{"compound": "post-titanite CaGe2O5", "method": "DD-RSH-CAM with spin-orbit coupling", "calculated energy band gap [eV]": 6.4}
{"compound": "GePo2O6", "space_group": "P2_1/c", "method": "r2SCAN", "calculated energy band gap [eV]": 3.7}